DFT results

[PET-OMAD-S+D3(BJ) (machine-learned potential)] Sb₄SSe₃Te₂ (R3m, rhombohedral): volume per atom = 26 Å³/atom
[r²SCAN+rVV10+SOC] Hf3Co6B3Si2Ge (Fmm2): volume per atom = 12 Å³/atom
[SevenNet-0+D3(BJ) (machine-learned potential)] SOCl₂ (P2₁/c, monoclinic), under 1 GPa pressure: volume per atom = 21 Å³/atom
[optPBE-vdW] W₅Ti₄ (I4/mmm, tetragonal): volume per atom = 16 Å³/atom
[HSE12s] Al₂Ga₂NP₃ (Cm, monoclinic): volume per atom = 17 Å³/atom
[PET-MAD-S 1.6 (machine-learned potential)] AlLaS₃ (R3̄c, rhombohedral), -1.5% strain applied along the [11̄00] axis: volume per atom = 20 Å³/atom
[r2SCAN meta-GGA] TiCa₂GeO₆ (I4/m, tetragonal): volume per atom = 11 Å³/atom
[r²SCAN+D3(BJ)] VNb₃O₁₀ (Pm, monoclinic): volume per atom = 12 Å³/atom
[DFT-LDA] ordered W₀.₅Mo₀.₅S₂ (P6̄m2, hexagonal): volume per atom = 17 Å³/atom
[SevenNet-l3i5 (machine-learned potential)] In₃CuAg₁₂ (P4/mmm, tetragonal): volume per atom = 18 Å³/atom
[DFT (PBEsol)] Sc₂AgCuBa₄O₈ (I4/mmm, tetragonal): volume per atom = 19 Å³/atom
[r2SCAN meta-GGA] Al₃In₃P₅Sb (P3m1, trigonal), -1.5% (101̄0) biaxial strain: volume per atom = 24 Å³/atom